crystal  symmetry  functional  result
Be(BF₄)F  P31c  r2SCAN, of the electrons alone, at long wavelengths  optical refractive index 1.243; n_max − n_min 0.001
Cs₂Si₂S₅  I-42m  DFT-PBE  density ρ 2.67 g/cm^3; formation energy ΔE_cp relative to the most competing phases 8 meV/atom; cohesive energy of the solid 3.89 eV atom⁻¹